Calculated properties

Compound & Symmetry & System & Functional & Remark & Substitutional energy [eV] \\
\hline
tetragonal TiNbWAl$_5$ & P4/mmm, tetragonal & Zn$_\text{Al}$ center (next to 6 Al, 2 Nb, 2 Ti and 2 W), site fraction 1/20 & rev-vdW-DF2 & doubtful: it includes the strain energy of another functional's geometry & 0.18 \\